r²SCAN predicts that In2Ni (Fm-3m) (biaxially strained by +2% in the (001) plane) has a density of 7.972 g/cm³, a mean distance to the nearest neighbour of 2.692 Å, a shortest distance from Ni to its first shell of neighbours of 2.692 Å, a longest distance from Ni to its first shell of neighbours of 2.692 Å and a strain normal to the (001) plane of -1.450 %.
PBEsol gives ordered GaP0.8As0.2 (R3m) a formation energy of -0.4 eV per atom.
PET-MAD-S 1.6 (machine-learned potential) predicts that Zn3AuSc4 (P4/mmm) has an elastic constant C44 of 54.78 GPa, a Poisson's ratio (Hill average) of 0.288, a longitudinal speed of sound in a polycrystal of 4.636 km/s, a transverse speed of sound in a polycrystal of 2.529 km/s and an elastic Debye temperature of 316.1 K.
GW (G0W0 from r²SCAN) predicts that HfAgLi2NaS4 (P-42m) has a calculated band gap of 4.3 eV.
r²SCAN gives CdCu2SiSTe2Se (Cm) (shear strain of +1.2% between the [100] and [010] directions) a lowest optical phonon at the zone centre (negative if imaginary) of 44.51 cm⁻¹.
LDA gives LaCu3Al2 (P6/mmm) a formation energy of -0.3 eV per atom.
PBEsol+U predicts that AlCrF6 (R-3) has a mean electron effective mass of 5.07 electron masses.
v2-sregTM gives Si4C3Ge (Pmm2) (at 12 GPa) a density of states within about 0.2 eV of the Fermi level of 0.096 states/eV per atom.
HSE06+D3 gives Ca3At4I2 (P-1) a density of 5.086 g/cm³, a mean distance to the nearest neighbour of 3.184 Å, a lattice constant a of 7.907 Å, a lattice constant b of 7.906 Å, a lattice constant c of 8.611 Å and a mean distance from At to its 3 nearest neighbours of 3.232 Å.
r²SCAN predicts that TiZr2HfO8 (Pm) (biaxially strained by +1% in the (001) plane) has a volume of 20 Å³ per atom.
PBEsol predicts that SrAl4O7 (C2/c) (+1% biaxial strain in the (001) plane) has an energy relative to the unstrained cell of 1.565 meV/atom and a mean in-plane stress, positive in tension of 1.889 GPa.
PET-OMat-S (machine-learned potential) gives Ga2HgSeTe3 (P1) a formation energy of -0.3 eV per atom.
r²SCAN predicts that ordered MgIn0.75Ga0.25 (P4/mmm) has a volume of 22 Å³ per atom.
HISS+SOC predicts that Sn3Cu4Au (Pmm2) has a volume of 18 Å³ per atom.
vdW-DF3-opt2 gives ZnV3 (Pm-3n) a lowest optical phonon at the zone centre (negative if imaginary) of 110.7 cm⁻¹.
HSE03 predicts that AuNa4RbP2 (R-3m) has a calculated smallest direct gap of 1.220 eV, a hole mass (harmonic mean over directions) of 0.580 m_e, a shear modulus (Hill average) of 11.48 GPa, a Young's modulus (Hill average) of 29.16 GPa, an elastic constant C11 of 53.12 GPa and an elastic constant C12 of 21.81 GPa.